First-principles data

At the MACE-MPA-0 (machine-learned potential) level, a neutral interstitial Cu atom (Cu_i) in magnesium lead selenide (MgPb7Se8) [#2] (32 atoms per supercell, pure elements as reference) shows a ΔEf of 0.86 eV.

At the PET-OMat-S (machine-learned potential) level, a neutral missing Fe atom (v_Fe) in Mg-Fe-Co compound Mg2FeCo3 [#166] (24 atoms per supercell, pure elements as reference) shows a ΔEf of 1.07 eV.

At the r²SCAN+SOC level, neutral Nb on the Ge site (Nb_Ge) in titanium niobium germanide (Ti3Nb2Ge3) [#193] (32 atoms per supercell, pure elements as reference) (remark: doubtful: it includes the strain energy of another functional's geometry) shows a ΔEf of 3.02 eV.

At the hybrid DFT (HSE06) level, a neutral missing Ru atom (v_Ru) in Ru-Cu compound RuCu5 [#12] (in the ruthenium-rich limit, using a cell of 30 atoms) (remark: doubtful: it includes the strain energy of another functional's geometry) shows a ΔEf of 0.81 eV.

At the r²SCAN+D3(BJ) level, a neutral H interstitial in MgCdZn4S6 [P3m1] (36-atom cell, from the pure elements) (remark: doubtful: it includes the strain energy of another functional's geometry) shows a ΔEf of 2.38 eV.

According to BEEF-vdW, a neutral interstitial H atom (H_i) in Cd2Hg2Se3Te [#156] (32 atoms per supercell, pure elements as reference) (remark: doubtful: it includes the strain energy of another functional's geometry) has a ΔEf of 1.26 eV.

According to MACE-MPA-0 (machine-learned potential), neutral Ga on the Cu site (Ga_Cu) in Ta-Rh-Cu-Ga compound TaRhCuGa [#216] (32 atoms per supercell, pure elements as reference) has a ΔEf of 0.35 eV.

At the hybrid DFT (HSE06) level, a neutral missing Zn atom (v_Zn) (site 2 of 4) in cadmium zinc sulfide (Cd3Zn4S7) [#8] (28 atoms per supercell, pure elements as reference) (remark: doubtful: it includes the strain energy of another functional's geometry) shows a ΔEf of 5.23 eV.

According to DFT-PBEsol, a neutral La interstitial (La_i) in La-Rh-Ga compound La3Rh4Ga2 [#12] (27 atoms per supercell, pure elements as reference) has a ΔEf of 1.61 eV.

At the r²SCAN+D3(BJ) level, a neutral Te vacancy in a sheet of GeTiTe3 (30-atom cell, from the pure elements) (remark: doubtful: it includes the strain energy of another functional's geometry) shows a ΔEf of 0.84 eV.

At the DFT (LDA) level, a neutral Cl interstitial (Cl_i) in cesium manganese chloride (Cs3MnCl5) [#140] (36 atoms per supercell, pure elements as reference) (remark: doubtful: it includes the strain energy of another functional's geometry) shows a ΔEf of -1.13 eV.

According to DFT (r2SCAN), a neutral missing S atom (v_S) (site 2 of 3) in sodium indium sulfide (Na5InS4) [#11] (40 atoms per supercell, pure elements as reference) has a ΔEf of 2.94 eV.

According to hybrid DFT (HSE06), a neutral B interstitial in Mg8In [I4/mmm] (27-atom cell, Mg-rich) (remark: doubtful: it includes the strain energy of another functional's geometry) has a ΔEf of 1.16 eV.

According to optB86b-vdW, a neutral Se vacancy (site 3 of 7) in NbW3Se7Te [P3m1] (48-atom cell, from the pure elements) (remark: doubtful: it includes the strain energy of another functional's geometry) has a ΔEf of 3.46 eV.

At the DFT (r2SCAN) level, a neutral missing P atom (v_P) (site 5 of 7) in Ga6Al2P7Sb [#1] (32 atoms per supercell, pure elements as reference) shows a ΔEf of 3.61 eV.

According to N12, a neutral N vacancy (site 3 of 4) in Sc5In3N8 [Pmmm] (32-atom cell, from the pure elements) (remark: doubtful: it includes the strain energy of another functional's geometry) has a ΔEf of 2.02 eV.

According to DFT-PBEsol, a neutral La vacancy in La4Te7 [Cmm2] (33-atom cell, La-rich) (remark: doubtful: it relaxed to a cell whose proportions differ from the given one's by over 8%) has a ΔEf of 4.92 eV.

According to SCAN+rVV10, a neutral Te vacancy in WMoS3Te [R3m] (54-atom cell, from the pure elements) (remark: doubtful: it includes the strain energy of another functional's geometry) has a ΔEf of 1.27 eV.

At the SevenNet-0 (machine-learned potential) level, a neutral O interstitial (O_i) in Ca6GeO8 [#225] (30 atoms per supercell, pure elements as reference) shows a ΔEf of 0.63 eV.

According to PET-OMat-S (machine-learned potential), a neutral As vacancy (next to 1 Al and 3 Ga) in Ga4Al3As7 [R3] (42-atom cell, from the pure elements) has a ΔEf of 3.19 eV.

At the hybrid DFT (HSE06) level, a neutral missing As atom (v_As) (site 5 of 8) in gallium aluminum arsenide (Ga3Al5As8) [#6] (64 atoms per supercell, pure elements as reference) (remark: doubtful: it includes the strain energy of another functional's geometry) shows a ΔEf of 4.58 eV.

At the SOGGA level, a neutral P-on-Se antisite (site 2 of 2) in Y6GeP2Se3 [P-1] (36-atom cell, from the pure elements) (remark: doubtful: it includes the strain energy of another functional's geometry) shows a ΔEf of 0.66 eV.

At the DFT (r2SCAN) level, a neutral missing Ni atom (v_Ni) in lanthanum iron nickel germanide (La2FeNiGe4) [#38] (32 atoms per supercell, pure elements as reference) shows a ΔEf of 1.03 eV.

At the r²SCAN+SOC level, a neutral Ag-on-In antisite in CaAuAgIn [F-43m] (32-atom cell, from the pure elements) (remark: doubtful: it includes the strain energy of another functional's geometry) shows a ΔEf of 0.56 eV.

At the SevenNet-0 (machine-learned potential) level, a neutral missing O atom (v_O) in YbBi2O4Cl [#123] (32 atoms per supercell, pure elements as reference) shows a ΔEf of -0.80 eV.

At the DFT-PBEsol level, neutral Sb on the Te site (Sb_Te) (site 8 of 9) in a sheet of Sc2Bi2Sb2Te9 (30 atoms per supercell, pure elements as reference) shows a ΔEf of 0.96 eV.

At the DFT-PBEsol level, a neutral missing As atom (v_As) (site 1 of 2) in Sc6SbAs3S2 [#2] (36 atoms per supercell, pure elements as reference) shows a ΔEf of 3.28 eV.

At the DFT (r2SCAN) level, a neutral missing Mo atom (v_Mo) in titanium niobium molybdenum nitride (TiNbMo2N4) [#187] (32 atoms per supercell, pure elements as reference) (remark: doubtful: it includes the strain energy of another functional's geometry) shows a ΔEf of 1.70 eV.

According to MACE-MPA-0 (machine-learned potential), a neutral Ag interstitial (Ag_i) in potassium silver ruthenium chloride (KAgRuCl6) [#149] (27 atoms per supercell, pure elements as reference) has a ΔEf of -0.51 eV.

According to DFT (r2SCAN), a neutral missing As atom (v_As) (site 5 of 5) in In2Ga2BAs5 [#8] (50 atoms per supercell, pure elements as reference) has a ΔEf of 1.74 eV.

At the hybrid DFT (HSE06) level, a neutral missing Si atom (v_Si) (site 4 of 8) in zirconium titanium nickel silicide (Zr3Ti4NiSi8) [#6] (32 atoms per supercell, pure elements as reference) (remark: doubtful: it includes the strain energy of another functional's geometry) shows a ΔEf of 2.86 eV.

According to DFT-PBEsol, a neutral Li vacancy in Cs3Li3As2 [R-3m] (32-atom cell, from the pure elements) has a ΔEf of 1.75 eV.